DFT results

According to r²SCAN+U, monoclinic Y$_2$NiPdO$_6$ (P2$_1$/c, No. 14) has a hole effective mass at 14 degrees from the crystallographic c direction of 1.7 m₀, a m$_h$* (∥ b) of 2.8 m₀ and a hole mass 14° off the bc-plane normal of 4.2 m₀.

According to r²SCAN+rVV10, Sr2BiH (P4/nmm) has a m$_h$ (∥ ab) of 0.53 m₀ and a hole effective mass along the c axis of 1.2 m₀.

According to r²SCAN+U, monoclinic Li$_3$FeAl$_2$O$_6$ (C2/m, No. 12) has a hole effective mass along a of 5.0 m₀, a m$_h$* (∥ b) of 5.0 m₀ and a m$_h$* (⊥ ab plane) of 48 m₀.

According to DFT (r2SCAN), monoclinic Li$_4$ZnCl$_6$ (Cc, No. 9) has a m$_h$* (∥ b) of 3.3 m₀, an effective mass of holes at an angle of 6° to [10$\bar{1}$] of 3.6 m₀ and an effective mass of holes at an angle of 9° to [101] of 5.6 m₀.

At the DFT (r2SCAN) level, orthorhombic RbNa$_2$B$_6$O$_{10}$Br (Pnma, No. 62) shows a m$_h$* (∥ b) of 16 m₀ and a hole effective mass along a of 37 m₀.

According to r²SCAN+rVV10, monoclinic GaH$_2$(BH$_4$) (C2/c, No. 15) has an effective mass of holes at an angle of 13° to [101] of 1.1 m₀, an effective mass of holes at an angle of 9° to [10$\bar{1}$] of 1.8 m₀ and a m$_h$* (∥ b) of 1.9 m₀.

At the r²SCAN+rVV10 level, trigonal RbPbRhCl$_6$ (P312, No. 149) shows a m$_h$ (∥ ab) of 6.9 m₀ and a hole effective mass along the c axis of 3.2 m₀.

At the DFT (r2SCAN) level, hexagonal K$_3$LuGe$_2$O$_7$ (P6$_3$/mmc, No. 194) shows a m$_h$ (∥ ab) of 2.1 m₀.